Simulation summary

Calculations on the reaction Rh(EtCp)(cod)* → Rh(cyclo[C(CHCH3)CHCHCHCH])(cod)* + H* on Rh(211) (cod: 1,5-cyclooctadiene) with harmonic transition-state theory on rev-vdW-DF2 (remark: this method missed its lab check on barriers; a bond is so stretched that an adsorbate may be little more than its pieces; an adsorbate's ring lies on the surface, and has nearly left its metal) yield a log10 of the site-normalized backward rate constant in s⁻¹ at unit coverages, 300 °C of -2.2. With harmonic transition-state theory on rev-vdW-DF2, we obtain for the reaction Ru(CH3C(CH2)CC(CH2)CH3)(dmpd)* → Ru(dmpd)* + CH3C(CH2)CC(CH2)CH3* on Ru(10-11) (dmpd: 2,4-dimethylpentadienyl) (remark: this method missed its lab check on barriers) a log10 of the site-normalized backward rate constant in s⁻¹ at unit coverages, 300 °C of 1.8. Calculations on Si2H6(a) → SiH3SiH2(a) + H(a) on Si-terminated t-WSi2(112) predosed to a coverage of 8.0 Cl atoms/nm² (simulation cell of 1.24 nm² in the surface plane) with harmonic transition-state theory on rev-vdW-DF2 (remark: this method missed its lab check on clean surfaces' barriers; the surface itself rearranges; the layer rearranges into a lower form than its reference; the layer rearranges into a higher form than its reference, and a lower one may exist; the layer has a lower arrangement that the search missed; the saddle has no imaginary mode on a rigid slab; may include a further rebuilding of the surface) yield a log10 of the site-normalized backward rate constant in s⁻¹ at unit coverages, 300 °C of 11.6. With harmonic transition-state theory on RPBE//rev-vdW-DF2, we obtain for dissociation of adsorbed BH2OC(CH3)(CHC(CH3)(O)) into adsorbed BHOC(CH3)(CHC(CH3)(O)) and an adsorbed H atom on the (100) surface of Ir (remark: no saddle was found on the path) a log10 of the site-normalized backward rate constant in s⁻¹ at unit coverages, 300 °C of 8.4 and a log10 of the reaction probability per incident gas molecule at 300 °C of -2.5. Calculations on the surface step Al(CH3)3Cl* + Cu* → Al(CH3)2Cl* + Cu(CH3)* on the Al/Cu-terminated (101) surface of θ-CuAl2 with harmonic transition-state theory on r2SCAN+rVV10//rev-vdW-DF2 (remark: the same calculation in rev-vdW-DF2 missed its lab check on barriers; the barrier may be too low, as DFT didn't follow the whole path) yield a log10 of the site-normalized backward rate constant in s⁻¹ at unit coverages, 300 °C of 3.1. With harmonic transition-state theory on RPBE//rev-vdW-DF2, we obtain for Si3H8(ad) → SiH3SiH2SiH2(ad) + H(ad) on Ni/Si-terminated NiSi(111) precovered with CO at 8.6 × 10¹⁴ cm⁻² (simulation cell of 1.16 nm² in the surface plane) (remark: the surface itself rearranges; the layer rearranges into a higher form than its reference, and a lower one may exist; the saddle is mainly another motion than the bond's breaking) a log10 of the site-normalized backward rate constant in s⁻¹ at unit coverages, 300 °C of -3.2 and a log10 of the reactive sticking probability at 300 °C, assuming no blocking by the layer of -21.0. With harmonic transition-state theory on r2SCAN+rVV10//rev-vdW-DF2, we obtain for the Langmuir–Hinshelwood step HCOOH* + Cl* → HCOO* + HCl* on the (321) surface of Mo precovered with 7.2 Cl per nm² (simulation cell of 1.11 nm² in the surface plane) (remark: the same calculation in rev-vdW-DF2 missed its lab check on clean surfaces' barriers; the barrier may be too high, as the path starts above the reactants' lowest state; the layer rearranges into a higher form than its reference, and a lower one may exist) a log10 of the site-normalized backward rate constant in s⁻¹ at unit coverages, 300 °C of 6.8. With harmonic transition-state theory on rev-vdW-DF2, we obtain for the reaction SiH4* + F* → SiH3* + HF* on Si-terminated Mo3Si(110) precovered with 17.7 F per nm² (1.35 nm² cell) (remark: this method missed its lab check on clean surfaces' barriers; the surface itself rearranges; the layer rearranges into a higher form than its reference, and a lower one may exist; only an estimate, as no saddle converged) a log10 of the site-normalized backward rate constant in s⁻¹ at unit coverages, 300 °C of 2.2. With harmonic transition-state theory on r2SCAN+rVV10//rev-vdW-DF2, we obtain for the reaction Pt(MeCp)(CH3)3* → Pt(MeCp)(CH3)2* + CH3* on Pt(111) (remark: the same calculation in rev-vdW-DF2 missed its lab check on barriers; an adsorbate's ring lies on the surface, and has nearly left its metal; only an estimate, as no saddle converged) a log10 of the site-normalized backward rate constant in s⁻¹ at unit coverages, 300 °C of -14.5. Calculations on loss of F from SiF4* giving SiF3* + F* on Si-terminated MnP-type RhSi(011), axes b < a < c, pre-dosed with 15.2 Si per nm² (simulation cell of 1.58 nm² in the surface plane) with harmonic transition-state theory on RPBE//rev-vdW-DF2 yield a log10 of the site-normalized backward rate constant in s⁻¹ at unit coverages, 300 °C of -2.8 and a log10 of the reaction probability per incident gas molecule at 300 °C of -12.7. With harmonic transition-state theory on RPBE//rev-vdW-DF2, we obtain for the reaction SiCl4* → SiCl3* + Cl* on Si-terminated ZrSi2(021) (axes c < a < b) (remark: DFT didn't follow the whole path) a log10 of the site-normalized backward rate constant in s⁻¹ at unit coverages, 300 °C of -3.2 and a log10 of the reaction probability per incident gas molecule at 300 °C of -12.0. With harmonic transition-state theory on rev-vdW-DF2, we obtain for the reaction Ni(EtCp)2* → Ni(cyclo[C(CHCH3)CHCHCHCH])(EtCp)* + H* on Al-terminated NiAl(100) (remark: this method missed its lab check on barriers; a bond is so stretched that an adsorbate may be little more than its pieces) a log10 of the site-normalized backward rate constant in s⁻¹ at unit coverages, 300 °C of -21.4. Calculations on the elementary step Si3H8* → SiH3SiH2SiH2* + H* on δ-phase Ni2Si(100) in the b < a < c axis setting (Ni termination) with Cl pre-adsorbed at 5.7 per nm² (simulation cell of 1.05 nm² in the surface plane) with harmonic transition-state theory on r2SCAN+rVV10//rev-vdW-DF2 (remark: the same calculation in rev-vdW-DF2 missed its lab check on clean surfaces' barriers; an adsorbate has partly split) yield a log10 of the site-normalized backward rate constant in s⁻¹ at unit coverages, 300 °C of 6.6. With harmonic transition-state theory on RPBE//rev-vdW-DF2, we obtain for the reaction of adsorbed NH3 with adsorbed F to form adsorbed NH2 and adsorbed HF on the Si-terminated (110) facet of Mo5Si3 a log10 of the site-normalized backward rate constant in s⁻¹ at unit coverages, 300 °C of 5.5. Calculations on the reaction MoCl4* + SiI3* → MoCl3* + SiClI3* on Si-terminated hexagonal MoSi2(10-11) with harmonic transition-state theory on optB88-vdW//rev-vdW-DF2 (remark: the same calculation in rev-vdW-DF2 missed its lab check on barriers; the surface itself rearranges; a lower path, on which other bonds change too, may exist) yield a log10 of the site-normalized backward rate constant in s⁻¹ at unit coverages, 300 °C of 1.8. Calculations on the reaction Si3H8* → SiH3SiHSiH3* + H* on Si-terminated PtSi(011) (axes b < a < c) precovered with 3.8 CH3 per nm² (simulation cell of 1.58 nm² in the surface plane) with harmonic transition-state theory on RPBE//rev-vdW-DF2 yield a log10 of the site-normalized backward rate constant in s⁻¹ at unit coverages, 300 °C of 0.0 and a log10 of the reactive sticking probability at 300 °C, assuming no blocking by the layer of -10.2. Calculations on the reaction I2* → 2 I* on N-terminated ε-TaN(10-11) with harmonic transition-state theory on r2SCAN+rVV10//rev-vdW-DF2 (remark: the same calculation in rev-vdW-DF2 missed its lab check on barriers; no saddle, as the path falls straight to the products; a reactant or product has no intact minimum) yield a log10 of the site-normalized backward rate constant in s⁻¹ at unit coverages, 300 °C of -29.4. With harmonic transition-state theory on rev-vdW-DF2, we obtain for the reaction Cu(CH3)* + H* → Cu* + CH4* on Al/Cu-terminated η2-CuAl(001) (axes b < c < a) (remark: this method missed its lab check on barriers) a log10 of the site-normalized backward rate constant in s⁻¹ at unit coverages, 300 °C of 3.5. Calculations on the reaction Ni(tmeda)(C2H5)Cl* → Ni(tmeda)(C2H4)Cl* + H* on Al-terminated Ni2Al3(10-11) (tmeda: tetramethylethylenediamine) with harmonic transition-state theory on r2SCAN+rVV10//rev-vdW-DF2 (remark: the same calculation in rev-vdW-DF2 missed its lab check on barriers; further bonds break past the saddle) yield a log10 of the site-normalized backward rate constant in s⁻¹ at unit coverages, 300 °C of 2.1. Calculations on Al(CH3)2(Cp)(ads) → Al(CH3)2(ads) + Cp(ads) on RuAl(110) with Al/Ru termination with harmonic transition-state theory on RPBE//rev-vdW-DF2 (remark: further bonds break past the saddle) yield a log10 of the site-normalized backward rate constant in s⁻¹ at unit coverages, 300 °C of 4.9 and a log10 of the reaction probability per incident gas molecule at 300 °C of -0.8. With harmonic transition-state theory on RPBE//rev-vdW-DF2, we obtain for the surface step Hf(CH3)* + H* → Hf* + CH4* on Si-terminated HfSi(210) (axes b < c < a) (remark: the saddle is only one stage's, and another may be higher; DFT didn't follow the whole path) a log10 of the site-normalized backward rate constant in s⁻¹ at unit coverages, 300 °C of 11.1. With harmonic transition-state theory on rev-vdW-DF2, we obtain for the formation of Mo(CO)4* and NH2* from Mo(NH2)(CO)4* on the Mo/N-terminated (001) facet of β-phase Mo2N (remark: this method missed its lab check on barriers; a bond is so stretched that an adsorbate may be little more than its pieces; a ligand is bound by another atom than usual) a log10 of the site-normalized backward rate constant in s⁻¹ at unit coverages, 300 °C of 9.6. Calculations on the reaction step from WO2Cl2* and Si(CH3)3* to WO2Cl* and SiCl(CH3)3* on the W(110) facet with harmonic transition-state theory on RPBE//rev-vdW-DF2 (remark: an earlier saddle may be higher) yield a log10 of the site-normalized backward rate constant in s⁻¹ at unit coverages, 300 °C of 1.1. With harmonic transition-state theory on RPBE//rev-vdW-DF2, we obtain for Si3H8* → SiH3SiH2SiH2* + H* on Cl-precovered, Si-terminated CoSi2(111) (9.0 Cl/nm²) (simulation cell of 1.12 nm² in the surface plane) (remark: the surface itself rearranges; the layer rearranges into a higher form than its reference, and a lower one may exist; may include a further rebuilding of the surface; a lower path may have been missed) a log10 of the site-normalized backward rate constant in s⁻¹ at unit coverages, 300 °C of 3.1 and a log10 of the reactive sticking probability at 300 °C, assuming no blocking by the layer of -32.8. With harmonic transition-state theory on RPBE//rev-vdW-DF2, we obtain for AlH(CH3)2* → Al(CH3)2* + H* on the Al-terminated Al3Ta(110) surface with 3.6 N(CH3)2/nm² preadsorbed (simulation cell of 1.4 nm² in the surface plane) (remark: the layer rearranges into a higher form than its reference, and a lower one may exist) a log10 of the site-normalized backward rate constant in s⁻¹ at unit coverages, 300 °C of 6.1. Calculations on the reaction Si3H8* → SiH3SiH2* + SiH3* on Ru/Si-terminated CsCl-type RuSi(110) precovered with 3.1 PF3 per nm² (0.97 nm² cell) with harmonic transition-state theory on r2SCAN+rVV10//rev-vdW-DF2 (remark: the same calculation in rev-vdW-DF2 missed its lab check on clean surfaces' barriers; an adsorbate has partly split; the saddle has no imaginary mode on a rigid slab; the barrier may be too low, as DFT didn't follow the whole path) yield a log10 of the site-normalized backward rate constant in s⁻¹ at unit coverages, 300 °C of -5.9. Calculations on SiH4* → SiH3* + H* on the Si-terminated TaSi2(10-12) surface with 3.9 N(CH3)2/nm² preadsorbed (simulation cell of 1.53 nm² in the surface plane) with harmonic transition-state theory on r2SCAN+rVV10//rev-vdW-DF2 (remark: the same calculation in rev-vdW-DF2 missed its lab check on clean surfaces' barriers; the surface itself rearranges; the layer rearranges into a higher form than its reference, and a lower one may exist) yield a log10 of the site-normalized backward rate constant in s⁻¹ at unit coverages, 300 °C of 7.4. Calculations on SiBr2I2* → SiBrI2* + Br* on the Si/Ti-terminated C54-TiSi2(131) surface (lattice parameters a < b < c) with harmonic transition-state theory on RPBE//rev-vdW-DF2 (remark: it probably has a faster way to split; an earlier saddle may be higher; a reactant or product has no intact minimum) yield a log10 of the site-normalized backward rate constant in s⁻¹ at unit coverages, 300 °C of -1.2.